First-principles data

barium bismuth iron oxide (Ba$_{2}$BiFeO$_{6}$) (Fm$\bar{3}$m)
functional: r2SCAN+U
volume: 14.1 Å³ per atom

calcium lanthanum rhodium silicide (CaLa$_{3}$Rh$_{2}$Si$_{6}$) (P6/mmm)
functional: DFT-r2SCAN
volume: 21.4 Å³ per atom

scandium tantalum nitride (Sc$_{4}$TaN$_{5}$) (Immm)
functional: DFT-r2SCAN
volume: 11.1 Å³ per atom

Cs$_{3}$Sn$_{2}$I$_{4}$Br$_{3}$ (Imm2)
functional: r2SCAN+rVV10
volume: 45.1 Å³ per atom